Calculated properties

## fluorine substituting for oxygen in amorphous indium gallium zinc oxide (In:Ga:Zn = 2:3:1), at an O site originally bonded to Ga at 1.86 Å, Zn at 2.05 Å, In at 2.10 Å, In at 2.30 Å
HISS results
remark: a learned potential made the glass; not checked against measurements; one site in one model; one of its charges may have a lower form
charge-state transition level (+/−) under the CBM: -1.08 eV

## AlN(10-10), with one OH on each top Al and one H on each top N, band of the O-H stretch of OH bonded to Al (one mode per cell) at the reacting site after the step O-H* + HfCl4 → O-HfCl3* + HCl, 0.9 nm² cell
HSE06-D3(BJ) results
remark: the product may have lower forms
⟨d⟩ of the stretching bonds: 0.957 Å

## α-cristobalite SiO₂ (101) with silanol number αOH = 4.9 nm⁻² (single silanols), O atom (in GeH3O3; bonded to H and O; accepting an H bond from O, donating an H bond to O) of the adsorbed product of the step O-GeH3* + O3 → O-GeH2(OOOH)* (earlier: Ge2H6 binds at O-H and loses GeH3 as GeH4; GeH3 = germyl), coverage 0.61 per nm²
r2SCAN+rVV10 results
remark: the product may have lower forms
O-H bond distance: 0.98 Å
length of the O–O bond: 1.43 Å
d(H···A) of the H-bond accepted from O: 1.88 Å
H-to-acceptor separation in the H bond donated to oxygen: 1.94 Å
z coordinate relative to the highest non-hydrogen atom of the slab without adsorbate: 1.4 Å

## N penetration TS at RhAl(110) (Al/Rh-terminated), 1.3 N atoms/nm², between its most stable site on the surface and that up to 2.15 Å deep
rev-vdW-DF2 results
maximum host-atom displacement: 0.65 Å
host deformation energy: 1.26 eV

## non-defective Hf–O bond near the monoclinic HfO₂(001)/amorphous SiO₂ interface, 0.3 Å into the monoclinic HfO2 from interface 1, total charge 0, reaction: Hf-O + H2S → Hf-SH + H-O
RPBE results
remark: one path at one site in one model; not checked against measurements
ETS − EIS: 0.55 eV
backward barrier: 0.44 eV
energy of reaction (final minus initial state): 0.11 eV

## O on N's site beside O on N's site in free-standing monolayer h-BN
r2SCAN+rVV10 results
remark: such values missed their lab check
charge-state transition level (2+/+) referenced to the VBM: 0.31 eV
ε(+2/+1) − E_vac: -5.73 eV
charge-state transition level (+/0) referenced to the VBM: 1.96 eV
ε(+1/0) − E_vac: -4.08 eV
charge-state transition level (0/−) referenced to the VBM: 4.90 eV
ε(0/-1) − E_vac: -1.14 eV

## diamond (C), V_C-N_C associate, net spin 2 μB at charge -1 and 1 μB at charge -2
HISS results
remark: this method missed its lab check
charge-state transition level (−/2−) referenced to the VBM: 5.41 eV
charge-state transition level (−/2−) under the CBM: 0.61 eV

## hydroxylated hexagonal La₂O₃(0001) with 10.0 × 10¹⁴ OH per cm², band of the bend of OH bonded to three La (the highest in wavenumber of 4 such; one mode per cell) at the reacting site after the step O-H* + O-HfCl3* → (O)2HfCl2* + HCl (earlier: HfCl4 binds at O-H and loses Cl as HCl), 1.2 nm² cell
PBEsol results
remark: not checked against measurements; one of several forms of this termination; the product may have lower forms
integrated IR absorption intensity per cell, polarised along the surface normal: 1.2 km/mol

## polar orthorhombic (Pca21) ZrO2 with N on 3.12% of the anion sites and compensating vacancies on 1.56% of the O sites, (001) film at -2% biaxial strain, Zr32O61N2 cell, uniform polarization reversal with the polar and spacer layers swapping roles
r2SCAN results
remark: the same calculation in r2SCAN+rVV10 missed its lab check; real films switch at far lower fields
forward intrinsic coercive field (maximum-slope estimate from the switching path): 8.7 MV/cm
theoretical intrinsic coercivity from the steepest slope of the polarization-reversal path, backward: 5.2 MV/cm

## GaN, P_N-B_Ga associate, charge +1, spin 1/2, about Cs symmetry, nucleus: Ga with 3 N at 1.92 to 1.93 Å and 1 P at 2.26 Å, 2.26 Å from the atom with the most spin
r2SCAN on HSE06 geometries results
remark: this charge is never the stable one
⁶⁹Ga quadrupolar coupling constant CQ: 10.5 MHz
spin density integrated over the atom's Voronoi cell: 0.006 electrons

## gaseous TaClBr, name: bromochlorotantalum
binary-encounter-Bethe (BEB) theory on Hartree-Fock orbitals with an ωB97M-V threshold results
remark: not checked against measurements; a ground state's spin is unsure
⟨σ_ion v⟩ for Maxwellian electrons at kT_e = 2 eV: 6.5e-16 m³/s
⟨σ_ion v⟩ for Maxwellian electrons at kT_e = 3 eV: 4.2e-15 m³/s
⟨σ_ion v⟩ for Maxwellian electrons at kT_e = 5 eV: 2.3e-14 m³/s

## the reaction WCl6* → WCl5* + Cl* on Si-terminated tetragonal WSi2(112) precovered with 3.2 N(CH3)2 per nm², 1.24 nm² cell
optB88-vdW//rev-vdW-DF2 results
remark: the same calculation in rev-vdW-DF2 missed its lab check on clean surfaces' barriers; any barrier to entering the layer is left out
transition-state energy referenced to the vapor-phase reactant: -2.34 eV

## monoclinic ZrO2 (P21/c), Nb on Zr's site next to Sr on Zr's site, charge -2, spin 1/2, about C1 symmetry, nucleus: Zr with 7 O at 1.99 to 2.31 Å, 3.92 Å from the atom with the most spin
HSE06 results
remark: not checked against measurements
CQ(⁹¹Zr): -34.8 MHz
η_EFG: 0.41

## amorphous In-Zn oxide (In:Zn = 1:2), O atom (bonded to 4 In; 2.67 Å from the defect) at an O vacancy (charge +2; the missing O was bonded to 2 In and 2 Zn; nearest metals Zn at 2.1 Å, Zn at 2.3 Å, In at 2.4 Å, In at 2.4 Å and Zn at 2.8 Å)
HSE06 on r2SCAN geometries results
remark: such values missed their lab check; a learned potential made the glass; includes a lasting rearrangement of the glass
electric quadrupole coupling constant C_Q of the O-17 nucleus: 1.88 MHz

## interstitial Si near the interface of Si4O5N2 on Si(001), 1.6 Å into the Si from interface 1, bonded to 5 Si at charge +2, bonded to 4 Si at charge -1, Fermi level at the VBM of Si, against Si
HSE06 results
remark: one site in one model; the defect moves or rebonds away from this site; not checked against measurements
formation energy of the +1 charge state: 2.88 eV
formation energy of the 0 charge state: 3.23 eV
formation energy of the -1 charge state: 4.66 eV

## Au interstitial in a-SiO₂, charge +1, mean over cells
r2SCAN results
remark: this method missed its lab check; a learned potential made the glass
effective migration barrier over 10 Å, measured from the lowest site: 0.96 eV

## 4H-SiC, Mg_Si-B_C associate, 4H polytype, charge -2, spin 1/2, on the quasi-cubic site of C and the quasi-cubic site of Si, about C3v symmetry, nucleus: Mg with 3 C at 2.07 Å and 1 B at 2.21 Å, part of the defect, 2.21 Å from the atom with the most spin
HSE06 results
remark: the isotropic part lacks core polarization
²⁵Mg isotropic hyperfine coupling constant: -15.1 MHz
anisotropic ²⁵Mg hyperfine coupling constant b (A∥ = a + 2b): -4.68 MHz

## gas-phase reaction Ir(hfac)(CO) + CH₄ → IrH(hfac)(CH₃)(CO), hfac: hexafluoroacetylacetonate
transition-state theory with Eckart tunneling on ωB97M-V//ωB97X-D3(BJ) results
remark: this method missed its lab check on rates; in ωB97M-V at 300 °C it's limited by collisions, so only an upper bound; overstated, as the saddle lies below the reactants; may be far slower at low pressure
high-pressure-limit log₁₀(reaction efficiency per collision) at 100 °C: 0.0
high-pressure-limit log₁₀(reaction efficiency per collision) at 200 °C: 0.0
high-pressure-limit log₁₀(reaction efficiency per collision) at 300 °C: 0.0
high-pressure-limit log₁₀(reaction efficiency per collision) at 400 °C: 0.0

## Hf₀.₅Zr₀.₅O₂ in the centrosymmetric orthorhombic Pbcn structure with aluminum substituting for 6.25% of the cations and fluorine for 3.12% of the anions, stress-free, one quasi-random Hf15Zr15Al2O62F2 cell
HSE06 on r2SCAN+rVV10 geometries results
remark: not checked against measurements
energy difference from the polar Pca2_1 phase, E − E(Pca2_1): 2.9 meV per formula unit

## thermal ALD of Cu on Cu(111) from Cu(hfac)(cod), then NH3, then H2, doses: 10 Pa for 2 s then 100 Pa for 10 s then 100 Pa for 10 s, with 5 s purges, cod: 1,5-cyclooctadiene, hfac: hexafluoroacetylacetonate
a mean-field microkinetic model on r2SCAN+rVV10//rev-vdW-DF2 (worse than guessing on published processes) results
remark: this model missed its lab check; the precursor already loosens a ligand as it lands; the model has no sink for the precursor's carbon, so any that stays limits growth; unlimited, CVD-like growth from an endless supply of gas, with solid C favoured
net per-cycle Cu growth at 100 °C: 3.6 atoms/nm²

## amorphous mixed oxide of indium, gallium and zinc in the atomic proportions 3:2:1, O atom (bonded to 2 In and 1 Ga; 3.54 Å from the defect) at interstitial H (charge +1; as a hydroxyl; nearest metals Ga at 2.5 Å, In at 2.6 Å, In at 2.8 Å, In at 3.1 Å and In at 3.3 Å)
r2SCAN results
remark: not checked against measurements; a learned potential made the glass; without the cell's charged background, about 0.2 eV higher per unit of positive charge; with the core hole its sign may differ
initial-state O 1s core-level binding energy shift relative to the O average in the defect-free film: 0.00 eV
initial-state chemical shift of the O 1s XPS binding energy from the same atom's defect-free value: 0.08 eV

## clean β-Ga₂O₃(010) slab, C atom (in C3H9Si; bonded to 3 H and Si; one of 3 alike) of reacted SiMe3Cl (split into C3H9Si (on O) and Cl (on Ga)), coverage 0.73 per nm²
HSE06 ΔSCF on r2SCAN+rVV10 geometries results
remark: not checked against measurements; the surface is metastable, as it has a lower form; other products may be lower
C 1s core-level shift with respect to C bound to 3 H and Si in gaseous trimethylchlorosilane: -0.31 eV

## polar orthorhombic HfO₂ (Pca2₁), N_O-C_O associate, charge 0, spin 1/2, on the O site with 4 Hf at a mean 2.18 Å and the O site with 4 Hf at a mean 2.18 Å, about C1 symmetry, nucleus: Hf with 6 O at 2.02 to 2.22 Å and 1 N at 2.41 Å, 3.62 Å from the atom with the most spin
HSE06 results
remark: the electron may be partly the host's own; the isotropic part lacks core polarization
¹⁷⁷Hf A-tensor eigenvalue of smallest magnitude: 31.5 MHz
intermediate-magnitude principal value of the ¹⁷⁷Hf hyperfine tensor: 32.7 MHz
largest-magnitude principal value of the ¹⁷⁷Hf hyperfine tensor: 38.2 MHz

## rutile GeO2 (P42/mnm), Al on Ge's site next to Ga on Ge's site, charge 0, spin 1, about Cs symmetry, nucleus: Ga with 6 O at 1.87 to 2.06 Å, part of the defect, 2.06 Å from the atom with the most spin
PBEsol on HSE06 geometries results
remark: not a gapped ground state in this method
⁶⁹Ga quadrupolar coupling constant CQ: 14.2 MHz
spin density integrated over the atom's Voronoi cell: -0.007 electrons